Calculated properties

O dangling bond with two Al back bonds close to the interface of amorphous Al2O3 on monolayer MoS2, 1.7 Å into the amorphous Al2O3 from interface 1, total charge 0, reaction: O-H + H′2 → O-H′ + HH′ by HISS + transition-state theory with a kT/h prefactor (remark: one path at one site in one model; an end point may not be fully relaxed; the path dips below its start; not checked against measurements) → log10 of the zero-point-corrected forward rate per second (at 125 °C) -0.4, log10 of the zero-point-corrected forward rate per second (at 400 °C) 5.3
carbon dangling bond (C on a top-layer Si site, with three C neighbors) near the interface between SiO2 and the polar faces of 4H-SiC (model 4), 0.9 Å into the 4H-SiC from interface 1, the Si face, (0001), of 4H-SiC against SiO2, total charge 0, reaction: C-Cl + H2O → C-OH + HCl by HSE06 + transition-state theory with a kT/h prefactor (remark: one path at one site in one model; the bonds that change differ from those named; not checked against measurements) → log10 of the zero-point-corrected forward rate per second (at 125 °C) -18.7, log10 of the zero-point-corrected forward rate per second (at 400 °C) -5.5, log10 of the zero-point-corrected reverse rate per second (at 125 °C) -15.8, log10 of the zero-point-corrected reverse rate per second (at 400 °C) -3.9
O dangling bond with two Hf back bonds close to the interface of amorphous HfO2 on monolayer MoS2, 1.2 Å into the amorphous HfO2 from interface 1, total charge 0, reaction: O-H → bare O + H on a nearby anion by HSE06+D3(BJ) + transition-state theory with a kT/h prefactor (remark: one path at one site in one model; not checked against measurements) → log10 of the zero-point-corrected forward rate per second (at 125 °C) 3.8, log10 of the zero-point-corrected forward rate per second (at 400 °C) 7.8
Si dangling bond (two Si and one O back bonds) near the interface of La-doped HfO2/SiO2/Si(001), 0.5 Å into the Si from interface 1, the upper (001) face of Si against SiO2, total charge 0, reaction: Si-H → bare Si + H in a nearby bond by HSE06 + transition-state theory with a kT/h prefactor (remark: one path at one site in one model; this method missed its lab check) → log10 of the zero-point-corrected forward rate per second (at 125 °C) -23.5, log10 of the zero-point-corrected forward rate per second (at 400 °C) -8.4, log10 of the zero-point-corrected reverse rate per second (at 125 °C) 5.8, log10 of the zero-point-corrected reverse rate per second (at 400 °C) 8.9
an O vacancy near the interface of amorphous SiO2 on β-Ga2O3(-201), 5.1 Å into the amorphous SiO2 from interface 1, total charge 0, reaction: Si-Si + H2O → Si-OH + H-Si by HISS + transition-state theory with a kT/h prefactor (remark: one path at one site in one model; an end point may not be fully relaxed; not checked against measurements) → log10 of the zero-point-corrected forward rate per second (at 125 °C) -3.9, log10 of the zero-point-corrected forward rate per second (at 400 °C) 3.2, log10 of the zero-point-corrected reverse rate per second (at 125 °C) -22.6, log10 of the zero-point-corrected reverse rate per second (at 400 °C) -7.8
a Ge dangling bond (backed by two Ge and one O) near the interface of HfO2 on Ge(001), 0.4 Å into the Ge from interface 2, the lower (001) face of Ge against HfO2, total charge 0, reaction: Ge-H → H in one of that atom's back bonds by HISS + transition-state theory with a kT/h prefactor (remark: one path at one site in one model; not checked against measurements) → log10 of the zero-point-corrected forward rate per second (at 125 °C) -7.9, log10 of the zero-point-corrected forward rate per second (at 400 °C) 0.8, log10 of the zero-point-corrected reverse rate per second (at 125 °C) 5.0, log10 of the zero-point-corrected reverse rate per second (at 400 °C) 8.5
near-interface N dangling bond with two Si back bonds for Si3N4 on polar-oriented GaN, 3.3 Å into the amorphous Si3N4 from interface 1, the Ga face, (0001), of GaN against Si3N4, total charge 0, reaction: N• + H2 → N-H + H by LC-ωPBE + transition-state theory with a kT/h prefactor (remark: one path at one site in one model; not checked against measurements) → log10 of the zero-point-corrected forward rate per second (at 125 °C) 10.2, log10 of the zero-point-corrected forward rate per second (at 400 °C) 11.5, log10 of the zero-point-corrected reverse rate per second (at 125 °C) 1.0, log10 of the zero-point-corrected reverse rate per second (at 400 °C) 6.1
SiO2/Si(001), Si dangling bond (backed by three Si, a centre of the Pb family) near the interface, 0.9 Å into the Si from interface 1, total charge 0, reaction: Si-F + H2O → Si-OH + HF by r2SCAN+rVV10 + transition-state theory with a kT/h prefactor (remark: one path at one site in one model; the reactants have a lower arrangement; not checked against measurements) → log10 of the zero-point-corrected forward rate per second (at 125 °C) 2.9, log10 of the zero-point-corrected forward rate per second (at 400 °C) 7.2
oxygen vacancy (V_O) close to the interface of SnO(001) with amorphous Al2O3, 1.7 Å into the amorphous Al2O3 from interface 1, total charge +1, reaction: H in the O vacancy → the vacancy + H on a nearby anion by HISS + transition-state theory with a kT/h prefactor (remark: one path at one site in one model; not checked against measurements) → log10 of the zero-point-corrected forward rate per second (at 125 °C) -17.6, log10 of the zero-point-corrected forward rate per second (at 400 °C) -4.9
normal As-As bond close to the interface between Al2O3 and the As-terminated GaAs(001) surface, 1.0 Å into the GaAs from interface 1, the upper As-terminated (001) face of GaAs against Al2O3, total charge 0, reaction: among the atoms of As-As + HF, a step that breaks As-H and forms As-H by RPBE + transition-state theory with a kT/h prefactor (remark: one path at one site in one model; a more direct path may be much lower; not checked against measurements) → log10 of the zero-point-corrected forward rate per second (at 125 °C) -5.5, log10 of the zero-point-corrected forward rate per second (at 400 °C) 2.3, log10 of the zero-point-corrected reverse rate per second (at 125 °C) 0.6, log10 of the zero-point-corrected reverse rate per second (at 400 °C) 5.9
dangling bond on a silicon atom with two Si and one O nearest neighbors, in the vicinity of the HfO2/Si(001) interface, 0.6 Å into the Si from interface 2, the lower (001) face of Si against HfO2, total charge -1, reaction: Si-H → bare Si + H in a nearby bond by HISS + transition-state theory with a kT/h prefactor (remark: one path at one site in one model; a carrier stays in the bands, so the reacting atoms have another charge; the same calculation in HSE06 missed its lab check) → log10 of the zero-point-corrected forward rate per second (at 125 °C) -23.3, log10 of the zero-point-corrected forward rate per second (at 400 °C) -8.3, log10 of the zero-point-corrected reverse rate per second (at 125 °C) 5.8, log10 of the zero-point-corrected reverse rate per second (at 400 °C) 8.9
an O vacancy near the interface of amorphous Al2O3 on amorphous InGa3Zn2O8, 2.3 Å into the amorphous InGa3Zn2O8 from interface 2, total charge 0, reaction: the O vacancy + H2 → 2 H on its cations by r2SCAN+rVV10 + transition-state theory with a kT/h prefactor (remark: one path at one site in one model; only one step of a longer route, starting from an intermediate; not checked against measurements) → log10 of the zero-point-corrected forward rate per second (at 125 °C) 8.1, log10 of the zero-point-corrected forward rate per second (at 400 °C) 10.3, log10 of the zero-point-corrected reverse rate per second (at 125 °C) -3.9, log10 of the zero-point-corrected reverse rate per second (at 400 °C) 3.2
regular Al–O bond near the Al2SiO5/GaN(0001) interface, 1.4 Å into the amorphous Al2SiO5 from interface 1, the Ga face, (0001), of GaN against Al2SiO5, total charge 0, reaction: Al-O + H2 → Al-H + H-O by HSE06 + transition-state theory with a kT/h prefactor (remark: one path at one site in one model; the bonds that change differ from those named; not checked against measurements) → log10 of the zero-point-corrected forward rate per second (at 125 °C) -18.9, log10 of the zero-point-corrected forward rate per second (at 400 °C) -5.7, log10 of the zero-point-corrected reverse rate per second (at 125 °C) 7.0, log10 of the zero-point-corrected reverse rate per second (at 400 °C) 9.7
Ga dangling bond back-bonded to three N atoms near the interface of SiO2 on the polar faces of Al0.25Ga0.75N, 0.6 Å into the Al0.25Ga0.75N from interface 1, the metal face, (0001), of Al0.25Ga0.75N against SiO2, total charge 0, reaction: among the atoms of Ga• + H2S, a step that breaks Ga-O and S-H and forms Al-S, Ga-O and O-H by HSE06 + transition-state theory with a kT/h prefactor (remark: one path at one site in one model; a more direct path may be much lower; more than one step, with one saddle converged; not checked against measurements) → log10 of the zero-point-corrected forward rate per second (at 125 °C) -0.6, log10 of the zero-point-corrected forward rate per second (at 400 °C) 5.1, log10 of the zero-point-corrected reverse rate per second (at 125 °C) -2.1, log10 of the zero-point-corrected reverse rate per second (at 400 °C) 4.2
near-interfacial V_O center in the Al2O3 (amorphous)/β-Ga2O3(-201) stack, 0.8 Å into the β-Ga2O3 from interface 2, total charge +1, reaction: H in the O vacancy → the vacancy + H on a nearby anion by HSE06 + transition-state theory with a kT/h prefactor (remark: one path at one site in one model; not checked against measurements) → log10 of the zero-point-corrected forward rate per second (at 125 °C) -10.3, log10 of the zero-point-corrected forward rate per second (at 400 °C) -0.6, log10 of the zero-point-corrected reverse rate per second (at 125 °C) -2.4, log10 of the zero-point-corrected reverse rate per second (at 400 °C) 4.1
near-interface Si dangling bond with three O back-bonds at SiO2/Si-strained Si0.5Ge0.5(001), 3.6 Å into the amorphous SiO2 from interface 2, total charge 0, reaction: Si-H + H2O → Si-OH + H2 by HISS + transition-state theory with a kT/h prefactor (remark: one path at one site in one model; an end point may not be fully relaxed; not checked against measurements) → log10 of the zero-point-corrected forward rate per second (at 125 °C) -6.7, log10 of the zero-point-corrected forward rate per second (at 400 °C) 1.5
near-interface Si dangling bond with one Ge and two Si back-bonds under HfO2/SiO2 on Si-strained Si0.75Ge0.25(001), 0.4 Å into the Si0.75Ge0.25 from interface 1, the upper (001) face of Si0.75Ge0.25 against SiO2, total charge 0, reaction: Si• + HCl → Si-Cl + H by r2SCAN+rVV10 + transition-state theory with a kT/h prefactor (remark: one path at one site in one model; the released atom ends up bonded, not free; an end point may not be fully relaxed; not checked against measurements) → log10 of the zero-point-corrected forward rate per second (at 125 °C) -1.7, log10 of the zero-point-corrected forward rate per second (at 400 °C) 4.5
unsaturated Ga bond with As_2O back-bonds near the interface of Al2O3 on cation-terminated In0.5Ga0.5As(001), 0.5 Å into the In0.5Ga0.5As from interface 1, the upper cation-terminated (001) face of In0.5Ga0.5As against Al2O3, total charge -1, reaction: Ga-H → H in one of that atom's back bonds by r2SCAN + transition-state theory with a kT/h prefactor (remark: one path at one site in one model; the bonds that change differ from those named; a carrier stays in the bands, so the reacting atoms have another charge; not checked against measurements) → log10 of the zero-point-corrected forward rate per second (at 125 °C) -3.3, log10 of the zero-point-corrected forward rate per second (at 400 °C) 3.6
O vacancy adjacent to the Ge(001)/GeO2 interface in model 2, 1.5 Å into the Ge from interface 1, total charge 0, reaction: Ge-Ge + H2O → Ge-OH + H-Ge by HSE06 + transition-state theory with a kT/h prefactor (remark: one path at one site in one model; not checked against measurements) → log10 of the zero-point-corrected forward rate per second (at 125 °C) -12.3, log10 of the zero-point-corrected forward rate per second (at 400 °C) -1.8
regular Si-O bond near the interface of nitrided SiO2 on Si0.75Ge0.25(110) strained to Si, 0.0 Å into the amorphous SiO2 from interface 1, total charge 0, reaction: among the atoms of Si-O + H2, a step that breaks H-H and forms Si-H and O-H by r2SCAN + transition-state theory with a kT/h prefactor (remark: one path at one site in one model; a more direct path may be much lower; not checked against measurements) → log10 of the zero-point-corrected forward rate per second (at 125 °C) -9.4, log10 of the zero-point-corrected forward rate per second (at 400 °C) -0.1, log10 of the zero-point-corrected reverse rate per second (at 125 °C) 7.7, log10 of the zero-point-corrected reverse rate per second (at 400 °C) 10.1
singly coordinated O bonded to one Hf near the a-HfO2/monolayer WS2 interface, 1.4 Å into the amorphous HfO2 from interface 1, total charge 0, reaction: O-H → bare O + H on a nearby anion by HISS + transition-state theory with a kT/h prefactor (remark: one path at one site in one model; not checked against measurements) → log10 of the zero-point-corrected forward rate per second (at 125 °C) 3.0, log10 of the zero-point-corrected forward rate per second (at 400 °C) 7.3
near-interface regular Al–O bond, a-Al2O3 on a-SiO2, 0.1 Å into the amorphous Al2O3 from interface 2, total charge 0, reaction: Al-O + H2 → Al-H + H-O by RPBE + transition-state theory with a kT/h prefactor (remark: one path at one site in one model; the bonds that change differ from those named; more than one step, with one saddle converged; not checked against measurements) → log10 of the zero-point-corrected forward rate per second (at 125 °C) -8.0, log10 of the zero-point-corrected forward rate per second (at 400 °C) 0.8, log10 of the zero-point-corrected reverse rate per second (at 125 °C) 1.1, log10 of the zero-point-corrected reverse rate per second (at 400 °C) 6.1
intact Si–N bond close to the Si3N4/polar-face Al0.25Ga0.75N interface, 1.1 Å into the amorphous Si3N4 from interface 2, the N face, (000-1), of Al0.25Ga0.75N against Si3N4, total charge 0, reaction: Si-N + H2 → Si-H + H-N by r2SCAN+rVV10 + transition-state theory with a kT/h prefactor (remark: one path at one site in one model; the bonds that change differ from those named; not checked against measurements) → log10 of the zero-point-corrected forward rate per second (at 125 °C) -18.0, log10 of the zero-point-corrected forward rate per second (at 400 °C) -5.2, log10 of the zero-point-corrected reverse rate per second (at 125 °C) -13.2, log10 of the zero-point-corrected reverse rate per second (at 400 °C) -2.3
V_O near the m-HfO2(001)/a-SiO2 interface, 2.6 Å into the monoclinic HfO2 from interface 2, total charge +1, reaction: H in the O vacancy → the vacancy + H on a nearby anion by HSE06 + transition-state theory with a kT/h prefactor (remark: one path at one site in one model; not checked against measurements) → log10 of the zero-point-corrected forward rate per second (at 125 °C) -30.7, log10 of the zero-point-corrected forward rate per second (at 400 °C) -12.6, log10 of the zero-point-corrected reverse rate per second (at 125 °C) 8.8, log10 of the zero-point-corrected reverse rate per second (at 400 °C) 10.7